Relaxed structures from a DFT study of the reaction OH* + H2O2 → OOH* + H2O (surface group's replacement) on hydroxylated monoclinic HfO2(-111), with 2.3 terminal OH and 2.3 bridging OH per nm²

They can include metastable forms, forms that only their symmetry keeps from distorting, and reference structures, such as a clean host or a free molecule. Many lattices were held, and may come from another functional. Learned potentials proposed many of the starting structures, and made any amorphous part.

A slab (14 H, 36 Hf and 80 O atoms), relaxed in r2SCAN+rVV10 with the first 45 atoms held:
130
Lattice="11.8704 0 0 -4.9449 11.0328 0 0 0 25" pbc="T T F"
H 5.751 0.775 6.004
H 0.148 4.439 6
H 6.411 8.122 6.001
O 6.536 0.742 6.556
O 0.933 4.409 6.553
O 7.196 8.091 6.554
H 7.313 2.317 6.789
H 1.708 5.995 6.787
H -3.897 9.674 6.787
O 7.827 3.063 7.194
O 2.221 6.74 7.193
O -3.384 10.418 7.194
O 10.59 0.437 7.717
O 4.985 4.115 7.717
O -0.62 7.793 7.717
O 4.18 0.523 7.891
O -1.425 4.201 7.891
O 4.84 7.878 7.891
O 1.743 1.992 8.309
Hf 9.5 2.307 8.263
O 8.008 5.67 8.308
Hf 3.895 5.984 8.263
O 2.403 9.348 8.307
Hf -1.71 9.662 8.263
Hf 6.26 0.164 8.485
O 8.253 0.694 8.528
Hf 3.756 2.563 8.468
Hf 0.655 3.841 8.484
O 2.648 4.372 8.528
Hf -1.849 6.241 8.467
Hf 6.92 7.519 8.484
O -2.957 8.05 8.527
Hf 4.416 9.918 8.467
Hf 0.508 0.409 8.787
Hf 6.774 4.087 8.787
Hf 1.168 7.764 8.787
O 5.817 2.116 9.188
O 0.213 5.793 9.187
O 6.478 9.47 9.187
O -0.556 2.245 9.378
O 5.71 5.923 9.378
O 0.104 9.6 9.378
O 8.502 3.201 9.728
O 2.897 6.879 9.728
O -2.708 10.556 9.728
O 3.705 2.768 10.435
O -1.905 6.45 10.435
O 4.358 10.127 10.439
O 6.619 0.149 10.792
O 1.006 3.83 10.777
O 7.269 7.511 10.791
O 0.207 0.298 10.94
O 6.474 3.974 10.941
O 0.865 7.654 10.938
Hf 5.499 1.976 11.296
Hf -0.116 5.656 11.293
Hf 6.135 9.346 11.314
Hf -0.27 2.281 11.537
Hf 5.997 5.96 11.54
Hf 0.395 9.637 11.543
O 4.227 0.414 11.605
O -1.387 4.094 11.602
O 4.879 7.765 11.616
O 9.628 1.684 11.69
O 4.018 5.361 11.673
O -1.587 9.038 11.675
Hf -2.695 10.851 11.742
Hf 8.509 3.492 11.75
Hf 2.901 7.171 11.753
Hf 8.378 0.107 12.014
Hf 2.756 3.799 11.976
Hf -2.852 7.471 11.982
O 1.774 1.801 12.334
O 8.033 5.477 12.35
O 2.421 9.15 12.361
O 7.241 1.944 12.516
O 1.624 5.622 12.501
O -3.97 9.309 12.512
O 4.549 3.005 12.845
O -1.064 6.682 12.849
O 5.197 10.338 12.873
O -0.257 2.587 13.558
O 5.987 6.215 13.573
O 0.365 9.888 13.578
O 8.792 3.543 13.915
O 3.178 7.184 13.906
O -2.389 10.893 13.899
O 2.429 3.664 14.076
O -3.191 7.343 14.089
O 3.08 11.006 14.117
Hf 1.481 1.696 14.469
Hf 7.727 5.365 14.5
Hf 2.115 9.03 14.509
Hf -3.622 9.311 14.746
O 5.59 1.399 14.752
Hf 7.587 1.932 14.806
Hf 4.49 3.217 14.81
O -0.018 5.079 14.753
Hf 1.976 5.602 14.802
Hf -1.122 6.896 14.814
O 6.257 8.75 14.774
O 0.248 0.126 14.892
Hf 5.127 10.57 14.908
Hf -1.274 3.485 15.012
O 6.504 3.777 15.005
Hf 4.986 7.152 15.025
O 0.889 7.447 15.013
Hf -0.6 10.832 15.041
O 9.668 1.601 15.374
O 4.052 5.251 15.405
O -1.594 8.934 15.414
O 3.255 1.666 15.567
O -2.352 5.351 15.568
O 3.891 8.96 15.554
O 0.39 2.678 16.1
O 6.671 6.388 16.102
O 1.067 10.068 16.096
H 0.913 3.426 16.509
H 7.172 7.114 16.529
H 1.593 10.814 16.498
O 7.333 1.308 16.724
O 1.692 4.956 16.716
O -3.992 8.948 16.771
H -0.323 1.091 17.042
H 6.592 9.783 17.113
O 5.761 10.384 17.103
H 8.119 1.243 17.276
H 2.476 4.922 17.273
H -3.243 8.995 17.372
O 11.202 0.538 17.777

A slab (12 H, 36 Hf and 78 O atoms), relaxed in r2SCAN+rVV10 with the first 45 atoms held:
126
Lattice="11.8704 0 0 -4.9449 11.0328 0 0 0 25" pbc="T T F"
H 5.751 0.775 6.004
H 0.148 4.439 6
H 6.411 8.122 6.001
O 6.536 0.742 6.556
O 0.933 4.409 6.553
O 7.196 8.091 6.554
H 7.313 2.317 6.789
H 1.708 5.995 6.787
H -3.897 9.674 6.787
O 7.827 3.063 7.194
O 2.221 6.74 7.193
O -3.384 10.418 7.194
O 10.59 0.437 7.717
O 4.985 4.115 7.717
O -0.62 7.793 7.717
O 4.18 0.523 7.891
O -1.425 4.201 7.891
O 4.84 7.878 7.891
O 1.743 1.992 8.309
Hf 9.5 2.307 8.263
O 8.008 5.67 8.308
Hf 3.895 5.984 8.263
O 2.403 9.348 8.307
Hf -1.71 9.662 8.263
Hf 6.26 0.164 8.485
O 8.253 0.694 8.528
Hf 3.756 2.563 8.468
Hf 0.655 3.841 8.484
O 2.648 4.372 8.528
Hf -1.849 6.241 8.467
Hf 6.92 7.519 8.484
O -2.957 8.05 8.527
Hf 4.416 9.918 8.467
Hf 0.508 0.409 8.787
Hf 6.774 4.087 8.787
Hf 1.168 7.764 8.787
O 5.817 2.116 9.188
O 0.213 5.793 9.187
O 6.478 9.47 9.187
O -0.556 2.245 9.378
O 5.71 5.923 9.378
O 0.104 9.6 9.378
O 8.502 3.201 9.728
O 2.897 6.879 9.728
O -2.708 10.556 9.728
O 3.709 2.786 10.428
O -1.911 6.453 10.435
O 4.373 10.135 10.443
O 6.62 0.143 10.796
O 1.005 3.841 10.769
O 7.284 7.526 10.801
O 0.202 0.29 10.948
O 6.473 3.978 10.937
O 0.863 7.662 10.945
Hf 5.497 1.976 11.288
Hf -0.113 5.657 11.28
Hf 6.155 9.337 11.296
Hf -0.27 2.286 11.533
Hf 5.998 5.967 11.539
O 4.22 0.416 11.557
O -1.389 4.084 11.588
O 4.88 7.771 11.568
Hf 0.376 9.644 11.593
O 9.63 1.661 11.709
O 4.034 5.374 11.703
O -1.601 9.038 11.691
Hf -2.691 10.87 11.738
Hf 8.51 3.479 11.754
Hf 2.901 7.187 11.757
Hf 8.352 0.101 12.003
Hf 2.758 3.813 11.964
Hf -2.85 7.469 12.009
O 1.766 1.83 12.309
O 8.026 5.459 12.349
O 2.414 9.156 12.371
O 7.228 1.942 12.512
O 1.631 5.64 12.492
O -3.97 9.318 12.574
O 4.552 2.997 12.83
O -1.08 6.643 12.832
O 5.191 10.26 12.888
O -0.267 2.578 13.554
O 6.035 6.346 13.569
O 0.368 9.943 13.617
O -2.346 10.96 13.835
O 8.793 3.512 13.919
O 3.219 7.214 13.918
O 2.449 3.694 14.052
O -3.225 7.31 14.114
O 3.085 11.023 14.099
Hf 1.489 1.727 14.458
Hf 7.762 5.363 14.484
Hf 2.083 9.063 14.518
O 0.019 5.035 14.746
Hf -3.52 9.384 14.746
O 0.237 0.144 14.829
O 5.558 1.395 14.815
Hf 7.558 1.914 14.814
Hf 4.498 3.222 14.79
Hf 2.002 5.618 14.799
Hf -1.103 6.831 14.788
Hf 5.17 10.58 14.837
Hf -1.257 3.45 15.037
O 6.507 3.783 15.003
Hf 5.017 7.181 15.046
O 0.914 7.43 14.995
O -1.503 8.797 15.148
O 6.399 8.795 15.132
Hf -0.719 10.829 15.188
O 9.67 1.555 15.415
O 4.083 5.293 15.427
O 3.93 9.021 15.542
O 3.244 1.766 15.567
O -2.34 5.291 15.573
O 0.426 2.684 16.09
O 6.63 6.266 16.138
O 1.046 10.059 16.134
O -2.588 10.417 16.433
H 0.947 3.441 16.481
H 1.561 10.801 16.541
O 1.723 4.974 16.715
H 6.347 5.515 16.675
O 7.323 1.365 16.759
H 1.924 0.134 16.858
H 8.136 1.313 17.27
H 2.516 4.93 17.257

A slab (12 H, 36 Hf and 79 O atoms), relaxed in r2SCAN+rVV10 with the first 45 atoms held:
127
Lattice="11.8704 0 0 -4.9449 11.0328 0 0 0 25" pbc="T T F"
H 5.751 0.775 6.004
H 0.148 4.439 6
H 6.411 8.122 6.001
O 6.536 0.742 6.556
O 0.933 4.409 6.553
O 7.196 8.091 6.554
H 7.313 2.317 6.789
H 1.708 5.995 6.787
H -3.897 9.674 6.787
O 7.827 3.063 7.194
O 2.221 6.74 7.193
O -3.384 10.418 7.194
O 10.59 0.437 7.717
O 4.985 4.115 7.717
O -0.62 7.793 7.717
O 4.18 0.523 7.891
O -1.425 4.201 7.891
O 4.84 7.878 7.891
O 1.743 1.992 8.309
Hf 9.5 2.307 8.263
O 8.008 5.67 8.308
Hf 3.895 5.984 8.263
O 2.403 9.348 8.307
Hf -1.71 9.662 8.263
Hf 6.26 0.164 8.485
O 8.253 0.694 8.528
Hf 3.756 2.563 8.468
Hf 0.655 3.841 8.484
O 2.648 4.372 8.528
Hf -1.849 6.241 8.467
Hf 6.92 7.519 8.484
O -2.957 8.05 8.527
Hf 4.416 9.918 8.467
Hf 0.508 0.409 8.787
Hf 6.774 4.087 8.787
Hf 1.168 7.764 8.787
O 5.817 2.115 9.188
O 0.213 5.793 9.187
O 6.478 9.47 9.187
O -0.555 2.245 9.378
O 5.71 5.923 9.378
O 0.105 9.6 9.378
O 8.502 3.201 9.729
O 2.897 6.879 9.728
O -2.708 10.556 9.728
O 3.709 2.775 10.433
O -1.9 6.46 10.436
O 4.357 10.127 10.435
O 6.618 0.148 10.79
O 1.008 3.841 10.775
O 7.272 7.504 10.793
O 0.203 0.3 10.941
O 6.476 3.975 10.941
O 0.866 7.656 10.939
Hf 5.499 1.978 11.295
Hf -0.115 5.66 11.293
Hf 6.139 9.339 11.304
Hf -0.268 2.287 11.535
Hf 5.998 5.958 11.544
O 4.229 0.414 11.595
O -1.392 4.095 11.573
O 4.881 7.761 11.609
Hf 0.391 9.638 11.553
O 9.635 1.678 11.707
O 4.019 5.367 11.676
O -1.584 9.039 11.683
Hf -2.694 10.861 11.74
Hf 8.514 3.488 11.75
Hf 2.9 7.176 11.753
Hf 8.368 0.105 12.006
Hf 2.757 3.808 11.972
Hf -2.848 7.471 11.988
O 1.777 1.816 12.317
O 8.042 5.47 12.354
O 2.414 9.154 12.366
O 7.24 1.944 12.516
O 1.624 5.632 12.508
O -3.962 9.309 12.492
O 4.55 3.004 12.842
O -1.065 6.672 12.861
O 5.163 10.296 12.856
O -0.241 2.666 13.544
O 5.993 6.205 13.58
O 0.362 9.887 13.597
O 8.812 3.527 13.923
O 3.189 7.202 13.916
O -2.35 10.91 13.884
O 2.438 3.679 14.069
O -3.193 7.346 14.097
O 3.093 11.009 14.115
Hf 1.49 1.721 14.446
Hf 7.743 5.354 14.49
Hf 2.127 9.043 14.519
O 0.213 0.164 14.58
O 6.283 8.726 14.742
Hf -3.622 9.358 14.704
O 5.597 1.394 14.758
Hf 7.597 1.923 14.807
Hf 4.5 3.219 14.805
O -0.015 5.094 14.803
Hf 1.98 5.611 14.81
Hf -1.129 6.905 14.826
Hf 5.177 10.558 14.858
Hf -1.255 3.479 15.033
O 6.515 3.769 14.992
Hf 4.993 7.159 15.025
O 0.891 7.461 15.014
Hf -0.606 10.834 15.067
O 9.686 1.575 15.414
O 4.061 5.258 15.403
O -1.643 8.933 15.438
O 3.263 1.677 15.56
O -2.357 5.349 15.579
O 3.921 8.979 15.575
O 0.416 2.653 16.089
O 6.665 6.352 16.112
O 1.077 10.068 16.108
H 0.944 3.394 16.498
H 1.594 10.817 16.513
O 7.314 1.337 16.737
O 1.724 4.952 16.724
H 7.169 6.947 16.681
O -4.05 9.725 16.713
O 6.47 10.288 16.918
H 11.659 0.15 17.21
H 8.1 1.296 17.289
H 2.526 4.91 17.254

A slab (12 H, 36 Hf and 79 O atoms), relaxed in r2SCAN+rVV10 with the first 45 atoms held:
127
Lattice="11.8704 0 0 -4.9449 11.0328 0 0 0 25" pbc="T T F"
H 5.751 0.775 6.004
H 0.148 4.439 6
H 6.411 8.122 6.001
O 6.536 0.742 6.556
O 0.933 4.409 6.553
O 7.196 8.091 6.554
H 7.313 2.317 6.789
H 1.708 5.995 6.787
H -3.897 9.674 6.787
O 7.827 3.063 7.194
O 2.221 6.74 7.193
O -3.384 10.418 7.194
O 10.59 0.437 7.717
O 4.985 4.115 7.717
O -0.62 7.793 7.717
O 4.18 0.523 7.891
O -1.425 4.201 7.891
O 4.84 7.878 7.891
O 1.743 1.992 8.309
Hf 9.5 2.307 8.263
O 8.008 5.67 8.308
Hf 3.895 5.984 8.263
O 2.403 9.348 8.307
Hf -1.71 9.662 8.263
Hf 6.26 0.164 8.485
O 8.253 0.694 8.528
Hf 3.756 2.563 8.468
Hf 0.655 3.841 8.484
O 2.648 4.372 8.528
Hf -1.849 6.241 8.467
Hf 6.92 7.519 8.484
O -2.957 8.05 8.527
Hf 4.416 9.918 8.467
Hf 0.508 0.409 8.787
Hf 6.774 4.087 8.787
Hf 1.168 7.764 8.787
O 5.817 2.115 9.188
O 0.213 5.793 9.187
O 6.478 9.47 9.187
O -0.555 2.245 9.378
O 5.71 5.923 9.378
O 0.105 9.6 9.378
O 8.502 3.201 9.729
O 2.897 6.879 9.728
O -2.708 10.556 9.728
O 3.707 2.78 10.431
O -1.908 6.458 10.436
O 4.365 10.127 10.438
O 6.617 0.148 10.788
O 1.006 3.838 10.775
O 7.278 7.509 10.791
O 0.202 0.295 10.941
O 6.474 3.978 10.94
O 0.864 7.658 10.941
Hf 5.494 1.977 11.292
Hf -0.117 5.66 11.287
Hf 6.156 9.333 11.292
Hf -0.269 2.285 11.534
Hf 5.999 5.961 11.545
O 4.22 0.415 11.579
O -1.387 4.089 11.589
O 4.885 7.767 11.598
Hf 0.385 9.641 11.566
O 9.63 1.671 11.696
O 4.027 5.369 11.689
O -1.59 9.039 11.693
Hf -2.698 10.855 11.745
Hf 8.512 3.487 11.752
Hf 2.904 7.181 11.753
Hf 8.357 0.107 11.992
Hf 2.758 3.807 11.97
Hf -2.855 7.475 12.007
O 1.769 1.814 12.32
O 8.033 5.468 12.356
O 2.419 9.153 12.36
O 7.235 1.945 12.507
O 1.631 5.636 12.499
O -3.977 9.31 12.525
O 4.547 2.998 12.837
O -1.075 6.661 12.841
O 5.195 10.299 12.864
O -0.266 2.58 13.558
O 6.011 6.269 13.583
O 0.388 9.947 13.593
O 8.81 3.52 13.917
O 3.212 7.213 13.914
O -2.374 10.929 13.884
O 2.439 3.676 14.062
O -3.209 7.332 14.118
O 3.092 11.018 14.09
Hf 1.485 1.718 14.46
Hf 7.753 5.352 14.494
Hf 2.11 9.052 14.512
O 5.58 1.393 14.775
Hf 7.58 1.921 14.8
Hf 4.499 3.22 14.8
O 0.004 5.054 14.755
Hf 1.994 5.613 14.794
Hf -1.109 6.866 14.801
Hf -3.556 9.356 14.795
Hf 5.164 10.57 14.819
O 0.233 0.144 14.866
Hf -1.254 3.46 15.041
O 6.508 3.772 14.967
Hf 5.005 7.163 15.042
O 0.913 7.441 14.987
O 6.321 8.767 14.952
Hf -0.639 10.827 15.109
O -1.495 8.856 15.236
O 9.67 1.564 15.409
O 4.068 5.269 15.402
O 3.255 1.712 15.574
O -2.346 5.318 15.581
O 3.92 9.015 15.558
O 0.435 2.688 16.094
O 6.661 6.304 16.126
O 1.071 10.065 16.116
H 0.952 3.451 16.48
H 1.589 10.815 16.517
O 7.313 1.342 16.734
O 1.719 4.98 16.715
H 7.182 6.866 16.711
O -2.65 10.521 16.766
O -3.633 9.418 16.859
H 1.76 0.249 17.051
H 8.111 1.302 17.27
H 2.514 4.941 17.255

A slab (12 H, 36 Hf and 79 O atoms), relaxed in r2SCAN+rVV10 with the first 45 atoms held:
127
Lattice="11.8704 0 0 -4.9449 11.0328 0 0 0 25" pbc="T T F"
H 5.751 0.775 6.004
H 0.148 4.439 6
H 6.411 8.122 6.001
O 6.536 0.742 6.556
O 0.933 4.409 6.553
O 7.196 8.091 6.554
H 7.313 2.317 6.789
H 1.708 5.995 6.787
H -3.897 9.674 6.787
O 7.827 3.063 7.194
O 2.221 6.74 7.193
O -3.384 10.418 7.194
O 10.59 0.437 7.717
O 4.985 4.115 7.717
O -0.62 7.793 7.717
O 4.18 0.523 7.891
O -1.425 4.201 7.891
O 4.84 7.878 7.891
O 1.743 1.992 8.309
Hf 9.5 2.307 8.263
O 8.008 5.67 8.308
Hf 3.895 5.984 8.263
O 2.403 9.348 8.307
Hf -1.71 9.662 8.263
Hf 6.26 0.164 8.485
O 8.253 0.694 8.528
Hf 3.756 2.563 8.468
Hf 0.655 3.841 8.484
O 2.648 4.372 8.528
Hf -1.849 6.241 8.467
Hf 6.92 7.519 8.484
O -2.957 8.05 8.527
Hf 4.416 9.918 8.467
Hf 0.508 0.409 8.787
Hf 6.774 4.087 8.787
Hf 1.168 7.764 8.787
O 5.817 2.116 9.188
O 0.213 5.793 9.187
O 6.478 9.47 9.187
O -0.556 2.245 9.378
O 5.71 5.923 9.378
O 0.104 9.6 9.378
O 8.502 3.201 9.728
O 2.897 6.879 9.728
O -2.708 10.556 9.728
O 3.704 2.782 10.43
O -1.909 6.449 10.435
O 4.374 10.142 10.436
O 6.62 0.146 10.792
O 1.006 3.839 10.774
O 7.279 7.523 10.797
O 0.203 0.295 10.95
O 6.472 3.981 10.935
O 0.86 7.658 10.942
Hf 5.498 1.982 11.286
Hf -0.113 5.657 11.286
Hf 6.15 9.336 11.289
Hf 5.991 5.965 11.54
O 4.228 0.417 11.557
Hf -0.258 2.285 11.556
O -1.386 4.086 11.588
O 4.877 7.764 11.556
Hf 0.377 9.641 11.579
O 9.644 1.661 11.734
O 4.027 5.371 11.711
O -1.601 9.042 11.688
Hf -2.689 10.888 11.741
Hf 8.518 3.485 11.752
Hf 2.9 7.182 11.754
Hf 8.353 0.101 11.993
Hf 2.748 3.801 11.979
Hf -2.847 7.471 11.991
O 1.771 1.827 12.338
O 8.023 5.463 12.347
O 2.412 9.157 12.358
O 7.239 1.95 12.503
O 1.624 5.637 12.502
O -3.97 9.322 12.548
O 4.549 3.002 12.824
O -1.075 6.66 12.842
O 5.151 10.212 12.877
O -0.228 2.635 13.57
O 6.029 6.353 13.576
O 0.355 9.9 13.614
O -2.305 10.957 13.836
O 8.82 3.531 13.919
O 3.207 7.218 13.913
O 2.444 3.696 14.07
O -3.216 7.339 14.09
O 3.083 11.026 14.092
Hf 1.499 1.696 14.542
Hf 7.76 5.368 14.482
Hf 2.097 9.055 14.504
O 0.174 0.147 14.609
Hf -3.558 9.399 14.684
O 5.59 1.404 14.769
Hf 7.582 1.933 14.795
Hf 4.512 3.26 14.779
O -0.001 5.082 14.785
Hf 1.989 5.625 14.797
Hf -1.122 6.888 14.802
Hf 5.148 10.586 14.821
O 6.517 3.793 14.941
Hf -1.243 3.476 15.035
O 0.897 7.456 15.001
Hf 5.01 7.178 15.059
Hf -0.649 10.87 15.147
O 6.39 8.816 15.176
O -1.608 8.861 15.307
O 9.678 1.561 15.4
O 4.082 5.307 15.408
O 3.926 9.006 15.542
O 3.304 1.796 15.57
O -2.354 5.347 15.579
O 0.418 2.699 16.113
O 6.654 6.276 16.13
O 1.09 10.077 16.11
O -3.195 10.783 16.337
H 0.944 3.452 16.506
H 1.605 10.818 16.519
O 7.323 1.39 16.74
O 1.743 4.981 16.72
H 7.172 6.86 16.694
O -1.904 10.699 17.083
H 2.553 4.939 17.237
H 8.129 1.354 17.265
H 3.01 0.552 17.482

A slab (12 H, 36 Hf and 79 O atoms), relaxed in r2SCAN+rVV10 with the first 45 atoms held:
127
Lattice="11.8704 0 0 -4.9449 11.0328 0 0 0 25" pbc="T T F"
H 5.751 0.775 6.004
H 0.148 4.439 6
H 6.411 8.122 6.001
O 6.536 0.742 6.556
O 0.933 4.409 6.553
O 7.196 8.091 6.554
H 7.313 2.317 6.789
H 1.708 5.995 6.787
H -3.897 9.674 6.787
O 7.827 3.063 7.194
O 2.221 6.74 7.193
O -3.384 10.418 7.194
O 10.59 0.437 7.717
O 4.985 4.115 7.717
O -0.62 7.793 7.717
O 4.18 0.523 7.891
O -1.425 4.201 7.891
O 4.84 7.878 7.891
O 1.743 1.992 8.309
Hf 9.5 2.307 8.263
O 8.008 5.67 8.308
Hf 3.895 5.984 8.263
O 2.403 9.348 8.307
Hf -1.71 9.662 8.263
Hf 6.26 0.164 8.485
O 8.253 0.694 8.528
Hf 3.756 2.563 8.468
Hf 0.655 3.841 8.484
O 2.648 4.372 8.528
Hf -1.849 6.241 8.467
Hf 6.92 7.519 8.484
O -2.957 8.05 8.527
Hf 4.416 9.918 8.467
Hf 0.508 0.409 8.787
Hf 6.774 4.087 8.787
Hf 1.168 7.764 8.787
O 5.817 2.116 9.188
O 0.213 5.793 9.187
O 6.478 9.47 9.187
O -0.556 2.245 9.378
O 5.71 5.923 9.378
O 0.104 9.6 9.378
O 8.502 3.201 9.728
O 2.897 6.879 9.728
O -2.708 10.556 9.728
O 3.704 2.784 10.431
O -1.908 6.447 10.433
O 4.373 10.141 10.436
O 6.619 0.145 10.791
O 1.008 3.838 10.775
O 7.281 7.523 10.791
O 6.473 3.981 10.933
O 0.862 7.658 10.942
O 0.204 0.296 10.951
Hf 5.498 1.98 11.285
Hf -0.11 5.655 11.284
Hf 6.152 9.335 11.288
Hf 5.991 5.966 11.535
O 4.876 7.767 11.549
O 4.223 0.42 11.558
Hf -0.255 2.285 11.559
O -1.384 4.086 11.598
Hf 0.375 9.643 11.579
O 9.643 1.662 11.733
O 4.029 5.37 11.712
O -1.601 9.046 11.69
Hf -2.694 10.893 11.747
Hf 8.516 3.484 11.75
Hf 2.902 7.183 11.753
Hf 8.352 0.103 11.993
Hf 2.75 3.795 11.984
Hf -2.846 7.472 11.985
O 1.768 1.831 12.346
O 8.024 5.466 12.342
O 2.409 9.157 12.363
O 7.237 1.948 12.499
O 1.63 5.634 12.502
O -3.967 9.315 12.548
O 4.558 3.007 12.825
O -1.074 6.661 12.829
O 5.155 10.22 12.872
O -0.235 2.618 13.579
O 6.037 6.363 13.566
O 0.359 9.929 13.609
O -2.33 10.964 13.849
O 8.789 3.532 13.914
O 3.22 7.218 13.912
O 2.453 3.691 14.083
O -3.211 7.331 14.091
O 3.086 11.027 14.091
Hf 7.76 5.378 14.475
Hf 2.095 9.066 14.509
O 0.199 0.121 14.627
Hf 1.465 1.717 14.582
O 0.012 5.078 14.748
Hf -3.544 9.373 14.693
O 5.589 1.399 14.766
Hf 7.574 1.926 14.8
Hf 4.517 3.239 14.781
Hf 2.004 5.631 14.787
Hf -1.104 6.865 14.788
Hf 5.158 10.586 14.815
Hf -1.262 3.491 15.028
O 6.519 3.797 15.007
O 0.913 7.452 14.986
Hf 5.016 7.188 15.05
O 6.396 8.805 15.139
Hf -0.685 10.845 15.145
O -1.534 8.827 15.25
O 9.683 1.566 15.39
O 4.086 5.306 15.431
O 3.928 9.018 15.538
O 3.319 1.778 15.582
O -2.344 5.326 15.562
O 0.391 2.802 16.127
O 6.636 6.279 16.132
O 1.061 10.073 16.121
O -2.663 10.424 16.412
H 0.91 3.582 16.491
H 1.578 10.816 16.524
O 7.329 1.375 16.744
O 1.717 5.023 16.721
H 6.366 5.531 16.678
O 1.447 0.557 16.774
H 2.086 1.094 17.27
H 8.136 1.325 17.266
H 2.516 4.979 17.254
